First-principles data

formula & space group & case & method & result \\
\hline
MgY4AuZn2 & R-3m & - & r²SCAN & electronic DOS in a window of about ±0.4 eV centered on the Fermi energy 0.689 states/eV per atom \\
InIr4Sr2Sb3 & P-4m2, #115 & neutral V_Ir (site 3 of 3), 40-atom cell & GGA-PBEsol & electronic DOS in a window of about ±0.4 eV centered on the Fermi energy 0.557 states/eV per atom \\
ZnB₂CrO₆ & No. 148 & neutral B on the Zn site, 40-atom cell & GGA-PBEsol & electronic DOS in a window of about ±0.4 eV centered on the Fermi energy 0.296 states/eV per atom; DOS spin polarization near EF 100 %; total magnetic moment per cell 9 Bohr magnetons; largest local spin magnetic moment μ_spin 2.083 Bohr magnetons \\
PdLaGeP & P4/nmm, #129 & - & optB88-vdW & electronic DOS in a window of about ±0.4 eV centered on the Fermi energy 0.490 states/eV per atom \\
Zn2Pd5Mg & I4/mmm, #139 & neutral V_Mg, 32-atom cell & GGA-PBEsol & electronic DOS in a window of about ±0.4 eV centered on the Fermi energy 0.530 states/eV per atom \\
GaNb2C MAX phase & - & Zn_Ga, 1 in 8 & r²SCAN & electronic DOS in a window of about ±0.4 eV centered on the Fermi energy 0.387 states/eV per atom \\
Rh3Bi2S2 & I213 & Br substituting for S, 1 in 8 & optB88-vdW & electronic DOS in a window of about ±0.4 eV centered on the Fermi energy 0.514 states/eV per atom \\
YGe & C2/c, #15 & neutral C_i, 32-atom cell & r²SCAN & electronic DOS in a window of about ±0.4 eV centered on the Fermi energy 0.515 states/eV per atom \\